According to DD-PBE0 on HSE06 geometries, a substitutional lithium impurity at the indium site (LiIn) in cubic indium(III) oxide (charge -1, spin 1/2, on the In site with 6 O at a mean 2.19 Å, about C1 symmetry, nucleus: In with 6 O at 2.11 to 2.20 Å, 2.17 Å from the atom with the most spin) (remark: this charge is never the stable one; the isotropic part lacks core polarization) has an isotropic ¹¹⁵In hyperfine coupling a of -109 MHz and an axial ¹¹⁵In hyperfine coupling b (A∥ = a + 2b) of -3.21 MHz.

At the PBEsol on HSE06 geometries level, Mg on Zn's site next to interstitial O in InGaZnO4 (space group P2/m) (Ga and Zn ordered in rows, charge +1, spin 1/2, about Cs symmetry, nucleus: In with 6 O at 2.08 to 2.24 Å, 2.23 Å from the atom with the most spin, mean of 2 alike) (remark: the isotropic part lacks core polarization) shows an isotropic ¹¹⁵In hyperfine coupling a of -33.8 MHz and an axial ¹¹⁵In hyperfine coupling b (A∥ = a + 2b) of -0.79 MHz.